Simulation summary

Formula & Symmetry & System & Method & Remark & Result & experimental value \\
\hline
orthorhombic Si$_2$GeO$_6$ & #21 & (001) plane strained biaxially by -1.6% & PBE0@PBE & - & theoretical minimum direct band gap 7.360 eV & - \\
cubic PbCuCoMn & #216 & - & PBE & - & formation energy from the elements 0.3 eV per atom & - \\
monoclinic NbW$_2$Hf$_2$N$_5$ & #8 & lattice fixed to that of Hf$_2$Ti$_2$NbN$_5$ & PBEsol & - & density of states within about 0.2 eV of the Fermi energy 0.297 states/eV per atom & - \\
trigonal ScGe$_2$SbTe$_5$ & #156 & - & HSEsol & - & theoretical minimum direct band gap 0.664 eV & - \\
trigonal Rh$_3$Si$_2$ & #164 & +2% (0001) biaxial strain, out-of-plane dimension fixed & MACE-MPA-0 (machine-learned potential) & - & lowest ω$_{opt}$(Γ) (< 0 if imaginary) 157.2 1/cm & - \\
AlB3N4 & R3m & at 3 GPa & PBE & - & lowest ω$_{opt}$(Γ) (< 0 if imaginary) 200.3 1/cm; ⟨ε$_∞$⟩ 4.817 & - \\
NiCu5Al2 & R-3m & on the lattice of AgCu5Al2 & PBE & - & theoretical electronic band gap 0.0 eV & - \\
rock-salt GaAs & Fm-3m & - & GFN1-xTB (tight binding) & - & bulk modulus B 68 GPa & GaAs (zincblende, F-43m): bulk modulus = 75.3 GPa \\
monoclinic VNbO$_5$ & #8 & (010) plane strained biaxially by +1.2% & PBEsol & - & cell length a 12.40 angstrom; lattice parameter b 3.668 angstrom; mass density 4.028 g cm⁻³; average nearest-neighbor distance 1.757 angstrom; longest V bond length in the first coordination shell 2.071 angstrom; out-of-plane strain normal to (010) -0.815 % & - \\
monoclinic MoTiS$_4$ & #8 & - & PBE+D3(BJ) & - & density of states within about 0.2 eV of the Fermi energy 0.574 states/eV per atom & - \\
rhombohedral Ni$_4$Pd$_3$ & #166 & NSP calculation & PBE & doubtful & density of states within about 0.4 eV of the Fermi energy 1.954 states/eV per atom & - \\
cubic SnSrO$_3$ & #221 & uniaxial strain ∥ [111]: -2% & PBE0@PBE & - & theoretical electronic band gap 3.5 eV & unstrained SnSrO3 (perovskite, Pnma): optical gap = 4.06 eV \\
Ga3AlO6 & Cm & - & GFN1-xTB (tight binding) & - & average volume per atom 11 Å^3/atom & - \\
orthorhombic Hg$_3$Mg$_2$O$_5$ & #44 & - & PBEsol & - & mass density 8.074 g cm⁻³; average nearest-neighbor distance 2.050 angstrom; cell length a 3.420 angstrom; lattice parameter b 17.61 angstrom; unit cell dimension c 4.987 angstrom; avg. NN distance at the O site (4 neighbors) 2.149 angstrom & - \\
tetragonal NiNbSi & #93 & - & PBE & - & density of states within about 0.4 eV of the Fermi energy 0.852 states/eV per atom; energy relative to the F$\bar{4}$3m ordering 304.4 meV/atom & - \\
rhombohedral SnCdPbTe$_4$ & #160 & - & LAK & doubtful: it includes the strain energy of another functional's geometry & formation energy from the elements -0.1 eV per atom & - \\
rhombohedral SnCuO$_3$ & #148 & - & MACE-MPA-0 (machine-learned potential) & without LO-TO splitting & maximum zone-center phonon frequency (no LO-TO splitting) 523 1/cm & - \\
ZrTa2Mo3C6 & P2/m & - & PET-MAD-S 1.6 (machine-learned potential) & - & Hill shear modulus 92.17 GPa; Hill-averaged Young's modulus 248.1 GPa & - \\
monoclinic K$_2$SbNbO$_6$ & #6 & - & SevenNet-l3i5 (machine-learned potential) & - & lowest ω$_{opt}$(Γ) (< 0 if imaginary) 111.0 1/cm & - \\
zinc-blende CdO & - & - & PBEsol+U & - & Hill shear modulus 15.60 GPa; Hill-averaged Young's modulus 44.60 GPa; C11 114.0 GPa; C12 101.2 GPa; C44 27.81 GPa; Poisson's ratio (Voigt–Reuss–Hill average) 0.429 & - \\
hexagonal NiCrAs & #189 & (0001) plane strained biaxially by -1.2% & MACE-MPA-0 (machine-learned potential) & - & strain energy 2.611 meV/atom; ⟨σ$_∥$⟩ (tension positive) -2.676 GPa & - \\
HfGe2SiO8 & Cmm2 & - & HSE06 & - & theoretical electronic band gap 4.2 eV & - \\
rhombohedral AlGa$_2$InSb$_4$ & #160 & - & PBEsol & - & C44 23.95 GPa; Poisson's ratio (Voigt–Reuss–Hill average) 0.272; Vickers hardness predicted by an empirical model 3.992 GPa; longitudinal sound speed in the polycrystalline material 4.001 km s⁻¹; polycrystalline transverse sound velocity 2.239 km s⁻¹; Debye temperature from elastic constants 238.2 K & - \\
CuGe2SnO5 & P3m1 & - & rev-vdW-DF2 & - & cell length a 3.173 angstrom; unit cell dimension c 15.23 angstrom; mass density 5.096 g cm⁻³; average nearest-neighbor distance 2.021 angstrom; shortest center-to-vertex distance in the Sn coordination polyhedron 2.097 angstrom; longest Sn bond length in the first coordination shell 2.115 angstrom & - \\
tetragonal LLTO (Ti$_2$LiLaO$_6$) & - & - & MACE-MPA-0 (machine-learned potential) & without LO-TO splitting & maximum zone-center phonon frequency (no LO-TO splitting) 792 1/cm & - \\
trigonal Mo$_2$W$_3$HfN$_6$ & #164 & - & PBEsol & - & density of states within about 0.4 eV of the Fermi energy 0.391 states/eV per atom & - \\
orthorhombic SnPb$_4$S$_5$ & #71 & - & r²SCAN & - & formation energy from the elements -0.6 eV per atom & - \\
YCoAgB2 & I-4m2 & - & PET-OMat-S (machine-learned potential) & - & average volume per atom 13 Å^3/atom & - \\
CdI2-type SnSe$_2$ & - & - & LDA & without LO-TO splitting & maximum zone-center phonon frequency (no LO-TO splitting) 241 1/cm & - \\
argutite (GeO$_2$) & - & (001) plane strained biaxially by +1% & PBE & - & strain energy 1.529 meV/atom; ⟨σ$_∥$⟩ (tension positive) 2.889 GPa & - \\
rhombohedral Al$_2$LaBO$_6$ & #155 & lattice fixed to that of LaSc$_2$BO$_6$ & PBE & - & theoretical electronic band gap 2.4 eV & - \\
monoclinic Sc$_4$SeTe$_5$ & #8 & - & PBE+D3(BJ) & - & average volume per atom 27 Å^3/atom & - \\